bare Pnma-NiSi(010) (shortest cell edge along b), Pt atom (bonded to 4 C, and to Si of the surface) of intact adsorbed Pt(MeCp)Me3, adsorbed at a surface density of 0.89 × 10¹⁴ per cm² by RPBE ΔSCF on r²SCAN+rVV10 geometries (remark: its lab check passed, but had no case like this; the thin slab distorts; the surface is metastable, as it has a lower form; partly dissociated, with a bond stretched by over 18%; its calibration, in a metal, may not carry over; at best metastable, as a reacted form is lower; less sure for a transition metal in a compound) → BE(Pt 4f7/2) relative to the Fermi edge with single-line experimental calibration 72.83 eV
polar Pca2₁ Hf0.75Zr0.25O2 containing Ba on 3.12% of cation sites together with compensating O-site vacancies on 1.56% of O sites, fully relaxed (zero stress), one Hf23Zr8BaO63 SQS realization, single ferroelectric domain, Voigt axes 1 ∥ long lattice vector and 3 ∥ P counted from fluorite by PBEsol (remark: not checked against measurements) → piezoelectric strain coefficient d33 -2.2 pm/V, piezoelectric strain coefficient d31 -2.4 pm/V, piezoelectric strain coefficient d32 -3.0 pm/V, piezoelectric strain coefficient d15 -2.9 pm/V, piezoelectric strain coefficient d24 7.1 pm/V, d33,f with in-plane substrate clamping, along c -3.96 pm/V
V_O containing one H in amorphous In_3Sn_1Zn_2O_x, mean across sites by HISS (remark: a learned potential made the glass; not checked against measurements; leaves out levels buried in the valence band, so may be too shallow; some of its traps are shallow in r2SCAN, and may ionise in a larger cell) → Ed − EC (filled KS defect level), q = -1 -0.96 eV
SiCl2I2 adsorbed on Ni-terminated δ-Ni2Si(100) (axes b < a < c) by detailed balance with unit sticking on r²SCAN+rVV10//rev-vdW-DF2 (remark: the same calculation in rev-vdW-DF2 missed its lab check on binding energies; some starts fell apart, so it may be short-lived) → log10(k_des/s⁻¹) at 200 °C -1.8, log10(k_des/s⁻¹) at 300 °C 1.5, log10(k_des/s⁻¹) at 400 °C 3.8
amorphous In-Ga-Zn oxide (In:Ga:Zn = 1:3:6), O atom (neighbours Zn at 1.93 Å (which has 4 O), In at 2.14 Å (6 O), In at 2.15 Å (5 O); 5.01 Å from the defect) at an O vacancy holding two H (charge +1; as two H on metals; the missing O was bonded to 4 Zn; nearest metals Zn at 1.8 Å, Zn at 2.1 Å, Zn at 2.5 Å, Zn at 2.8 Å and Ga at 3.4 Å) by HSE06 on r²SCAN geometries (remark: a learned potential made the glass; the structure isn't a minimum in HSE06; this form is never the stable one in HSE06) → atomic s spin population ρs in the PAW sphere 0.003 electrons, p contribution to the atom's net spin in its projector augmented-wave (PAW) sphere 0.163 electrons
amorphous oxide with a metal composition of In:Ga:Zn = 1:3:2, O vacancy (charge +1; the missing O was bonded to 1 In and 2 Zn; nearest metals In at 2.0 Å, Zn at 2.0 Å, Zn at 2.5 Å, In at 3.4 Å and In at 3.4 Å) by r²SCAN (remark: not checked against measurements; a learned potential made the glass; this form is never the stable one in HSE06) → rms EPR linewidth ΔB_rms (whole pattern, In, Ga and H hyperfine structure) 325.6 mT, overall ESR hyperfine broadening from In, Ga and H nuclei (standard deviation σ, single dominant nucleus excluded) 9.9 mT, fractional spin participation ratio in a supercell of approximately 170 atoms 0.048
AlCl on Al-terminated theta-CuAl2(001), lateral cell area: 1.46 nm² by optB88-vdW//rev-vdW-DF2 (remark: not checked against measurements; at best metastable in rev-vdW-DF2) → ΔE_ads per adsorbate (mean, 10.9 nm^-2, negative = exothermic) -1.48 eV
Si in Fd-3m, no. 227, Co_i at the Lomer dislocation, Burgers vector 1/2⟨110⟩, line along ⟨110⟩, glide plane (001), core structure: 5/7 ring, one defect per 15.4 Å of line by r²SCAN (remark: the crystal between the cell's cores is strongly sheared) → nearest-neighbor distance of Co at the dislocation core, charge state +1 2.34 Å, q_Löwdin(Co) at the dislocation core, defect charge q = +1 0.73 e, Hirshfeld magnetic moment of Co at the dislocation core in charge state +1 1.49 Bohr magnetons, lowest-energy site to core center distance (q = +1) 4.2 Å, ΔV/V (Voronoi) of its most favorable site in the clean core (q = +1) -8.2 %
Si-for-Al substitution at the (21-30) 180° domain wall of wurtzite-structure AlN, IDB* wall with kinks 2½ cells apart that move as it steps, under +2% biaxial strain transverse to the polar axis, one defect of charge +1 per 82 Å² of wall by r²SCAN+rVV10 (remark: not checked against measurements; uncorrected for its images' field, which can attract the wall) → barrier to the wall stepping through the defect in the more favorable direction 1.414 eV, Ea for the wall step through the defect, harder direction 1.415 eV, overall energy barrier for the domain wall to pass the defect, easier direction 1.440 eV, maximum cumulative energy rise as the domain wall passes the defect, harder direction 1.499 eV
the gas-phase reaction Co(EtCp)2 → Co(EtCp) + EtCp by PBE0-D3(BJ) (remark: a ground state's spin is unsure) → minimum Co-C distance to the leaving ligand in the reactant 2.072 Å, maximum Co-C distance to the leaving ligand in the reactant 2.134 Å, total Mayer-Wiberg bond order to the leaving ligand 1.22, Bader charge of the leaving ligand in the reactant -0.37 e, unrelaxed electronic dissociation energy 384 kJ/mol
Ca5 Cd1 Cu2 in I4/mcm, no. 140, cell and coordinates from the r²SCAN meta-GGA by LAK + Boltzmann transport with a constant mean free path (remark: the same calculation in r2SCAN missed its lab check; a component's sign depends on the scattering that is assumed) → weak-field ordinary Hall coefficient at 295 K with the magnetic field along the a axis -0.734 ×10⁻¹⁰ m³/C, RH (ordinary, B → 0, B ∥ c, T = 295 K, negative if electron-like) -0.235 ×10⁻¹⁰ m³/C, directionally averaged low-field Hall coefficient R0 at T = 295 K -0.568 ×10⁻¹⁰ m³/C
interstitial O in amorphous In-Ga-Zn oxide (In:Ga:Zn = 10:1:1), at a site where it rests at charge 0 as a peroxide ion, with O bonded to In at 2.23 Å, In at 2.25 Å, and O bonded to Zn at 1.97 Å, In at 2.26 Å, In at 2.41 Å, Fermi level at the conduction band minimum, against ½O2 by DD-PBE0 (remark: a learned potential made the glass; not checked against measurements, and a related check on crystals missed; one site in one model) → ΔEf (charge 0) 0.93 eV, ΔEf (charge -2) -0.44 eV
reaction SiF3(OSiH3)(g) + e⁻ → SiF3⁻(g) + SiH3O(g) by ωB97M-V//ωB97X-D3(BJ) (remark: not checked against measurements) → Eth (thermochemical, 0 K) 3.64 eV
Hf1 O2 in P2_1/c, no. 14, baddeleyite, a < b < c, β = 100°, triaxial tension with σ1 = σ2 = σ3 by r²SCAN (remark: not checked against measurements; the functionals may not fail in the same way; the crystal gives way abruptly) → theoretical strength in hydrostatic tension at the first true-stress peak 14.6 GPa, mean linear engineering strain at peak stress 3 %
Ti-site co-substituted SrTiO3 perovskite (1 Y + 1 Nb, 4-f.u. cell), most stable configuration found, fully relaxed, P1 symmetry, pseudocubic a ≤ b ≤ c, clamped single-domain values at 0 K by LDA (remark: the same calculation in r2SCAN+rVV10 missed its lab check; the cell is polar, so this may be a frozen ferroelectric's response; omits the quantum motion that keeps real SrTiO3 non-polar) → minimum principal static relative permittivity 33.5, intermediate principal value of the static permittivity tensor 43.1, ε_static (largest eigenvalue) 61.5
clean Cu(111) surface, MoCl5 adsorbed on a full inhibitor layer of butanethiol (bound by BuSH → C4H9S* + ½ H2; 6.1 per nm²), slab cell with a surface area of 1.48 nm² by rev-vdW-DF2//r²SCAN+rVV10 (remark: not checked against measurements; the adsorbed precursor is ionized, so this holds only at about one per cell) → molecular adsorption energy (negative if bound) -1.06 eV